DFT results

Within GGA-PBEsol, K2SrMgBi2 in P-4m2 (remark: without LO-TO splitting) is found to have a highest-frequency Γ mode without LO–TO splitting of 180 cm⁻¹. Hf4AlN2Te in P-6m2 was studied in GGA-PBEsol (remark: without LO-TO splitting), where its highest-frequency Γ mode without LO–TO splitting equals 512 cm⁻¹. Within SG4, NiAs-type PtSn in P63/mmc (+0.75% biaxial strain in the (0001) plane) (remark: without LO-TO splitting) is found to have a highest-frequency Γ mode without LO–TO splitting of 195 cm⁻¹. Y2SiMoO8 in I-4 was studied in r2SCAN+D3(BJ)-ATM (remark: without LO-TO splitting), where its highest-frequency Γ mode without LO–TO splitting equals 899 cm⁻¹. Ir2CuZn in P4mm was studied in GGA-PBEsol (remark: without LO-TO splitting), where its highest-frequency Γ mode without LO–TO splitting equals 229 cm⁻¹. Within GGA-PBEsol, PdGe2 in Pnnm (remark: without LO-TO splitting) is found to have a highest-frequency Γ mode without LO–TO splitting of 242 cm⁻¹. Zn7S3Te4 in Imm2 was studied in HSE (remark: without LO-TO splitting), where its highest-frequency Γ mode without LO–TO splitting equals 320 cm⁻¹. Within rigid-ion Morse (force field), ZrSnO4 in Cmmm (at 4 GPa) (remark: without LO-TO splitting) is found to have a highest-frequency Γ mode without LO–TO splitting of 921 cm⁻¹. CsRb2NbSe3Te in Cm (+3% uniaxial strain parallel to [010]) was studied in PET-OMat-S (machine-learned potential) (remark: without LO-TO splitting), where its highest-frequency Γ mode without LO–TO splitting equals 308 cm⁻¹. CuAl2-type In2Cu in I4/mcm (+1.5% shear strain between [001] and [100]) was studied in MACE-MPA-0 (machine-learned potential) (remark: without LO-TO splitting), where its highest-frequency Γ mode without LO–TO splitting equals 152 cm⁻¹. Mn6InGaC2 in Fm-3m (+2% uniaxial strain along [001], other dimensions held) was studied in GGA-PBEsol (remark: without LO-TO splitting), where its highest-frequency Γ mode without LO–TO splitting equals 706 cm⁻¹. Within PET-OMat-S (machine-learned potential), SrAg2Se2 in P-3m1 (remark: without LO-TO splitting) is found to have a highest-frequency Γ mode without LO–TO splitting of 155 cm⁻¹. MgPtZn in Pm was studied in PET-MAD-S 1.6 (machine-learned potential) (remark: without LO-TO splitting), where its highest-frequency Γ mode without LO–TO splitting equals 320 cm⁻¹. HgZn3Se2Te2 in R3m (+2% uniaxial strain along [1-100]) was studied in Stillinger-Weber (force field) (remark: without LO-TO splitting), where its highest-frequency Γ mode without LO–TO splitting equals 309 cm⁻¹. Within r²SCAN, delta-AuSn (-0.5% uniaxial strain parallel to [0001]) (remark: without LO-TO splitting) is found to have a highest-frequency Γ mode without LO–TO splitting of 162 cm⁻¹. Within HSE, ZrRhPtAu in Pmmm (remark: without LO-TO splitting) is found to have a highest-frequency Γ mode without LO–TO splitting of 191 cm⁻¹. Within GGA-PBEsol, Al2InGa in P4/mmm (remark: without LO-TO splitting) is found to have a highest-frequency Γ mode without LO–TO splitting of 223 cm⁻¹. Within GGA-PBEsol, TiNiSi4 in P4/mmm (remark: without LO-TO splitting) is found to have a highest-frequency Γ mode without LO–TO splitting of 394 cm⁻¹. In the lab, CsN3 (I4/mcm) shows a highest zone-centre phonon of 2022 cm⁻¹ (azide antisymmetric stretch (nu3), infrared active). CsN3 in R-3m was studied in PET-OMAD-S (machine-learned potential) (remark: without LO-TO splitting), where its highest-frequency Γ mode without LO–TO splitting equals 2101 cm⁻¹. AuCuAl2Te4 in I-42m was studied in PET-OMAD-S+D3(BJ) (machine-learned potential) (remark: without LO-TO splitting), where its highest-frequency Γ mode without LO–TO splitting equals 343 cm⁻¹. SrCaRu2Ge2 in P4mm was studied in GGA-PBEsol (remark: without LO-TO splitting), where its highest-frequency Γ mode without LO–TO splitting equals 261 cm⁻¹. AgRhPbS4 in Imma was studied in r²SCAN (remark: without LO-TO splitting), where its highest-frequency Γ mode without LO–TO splitting equals 353 cm⁻¹. LaPtAsF in P4/nmm was studied in GGA-PBEsol (remark: without LO-TO splitting), where its highest-frequency Γ mode without LO–TO splitting equals 260 cm⁻¹. Within r²SCAN, AgCuS in P63/mmc (in the unit cell of NaCuS) (remark: without LO-TO splitting) is found to have a highest-frequency Γ mode without LO–TO splitting of 226 cm⁻¹.